Within rev-vdW-DF2//r2SCAN+rVV10, the reaction N-H* + P(NMe2)3 → N-P(NMe2)2* + HNMe2 (first ligand exchange) on (0001) surface of β-Si$_{3}$N$_{4}$ covered with NH$_{2}$ (6.0 nm⁻²) and NH (6.0 nm⁻²) (lateral cell size 1.50 nm²) (remark: not checked against measurements) is found to have an adsorption energy before reaction (negative if bound) of -0.58 eV, a reaction energy (from the separated reactants to the separated products) of -0.40 eV, a reaction energy (from the separated reactants to the adsorbed products, before desorption) of -0.79 eV and a desorption energy of the gaseous product of 0.39 eV.
Within r2SCAN+rVV10, the reaction SiH2Cl2(g) → SiH2Cl* + Cl* (dissociative adsorption; SiH2Cl goes to the Ge atom and Cl to the B atom) at the two atoms of one dimer (bare Ge and bare B) on otherwise H-covered Ge(001) with a (2×1) reconstruction (lateral cell area of 2.56 nm²) (remark: not checked against measurements) is found to have an adsorption energy before reaction (negative if bound) of -0.38 eV.
The etch step (*O)2SiF2 + Cl2(g) → (*O)SiClF2 + *OCl (Cl2 breaking the Si-O back bond; once the site has reacted with 1 HF) on amorphous SiO2 with 4.1 F per nm² (at a site where one Si atom starts bonded to F at 1.56, F at 1.57, O at 1.60, O at 1.60 Å, 1.45 nm² cell) was studied in HSE06-D3(BJ)//r2SCAN+rVV10 (remark: not checked against measurements; one patch of a glass that a learned potential made; one site of one small amorphous model; the surface is metastable, as it has a lower form), where its adsorption energy before reaction (negative if bound) equals -0.31 eV, its reaction energy (from the separated reactants to the product) equals 1.34 eV and its reaction energy (from the separated reactants to the product, at the best site found) equals 1.06 eV.
The reaction C2H2(g) → C2H2* (addition to dangling bonds; one C atom bonds to the bare site) at a bare Si atom on otherwise H-covered 3C-SiC(001)-2×1 (Si-H at a neighbouring site, 1.52 nm² periodic surface cell) was studied in HSE06-D3(BJ)//r2SCAN+rVV10 (remark: not checked against measurements), where its adsorption energy before reaction (negative if bound) equals -0.22 eV and its reaction energy (from the separated reactants to the product) equals -1.24 eV.